Simulation summary

Compound & Symmetry & System & Theory & Remark & Result \\
\hline
RhNaTe$_{2}$ & R-3m & - & PBEsol & doubtful: the gap is so narrow that the bands may be inverted & m$_{h}$* (harmonic average over directions) 0.560 m₀ \\
CdSiPBi & I2$_{1}$2$_{1}$2$_{1}$ & - & MACE-MPA-0 (machine-learned potential) & doubtful: it relaxed to a cell whose proportions differ from the given one's by over 8% & bulk modulus K 47 GPa \\
Ti$_{2}$ZrScP$_{2}$ & I4mm & - & WC & - & average DOS within approximately ±0.2 eV of the Fermi level 0.721 states/eV per atom \\
PdKCsH$_{2}$ & R3m & using the CsRbPdH$_{2}$ cell parameters & HSE06 & - & mean NN distance 2.202 Å; mean bond length between the K site and its 7 nearest neighbours 3.257 Å \\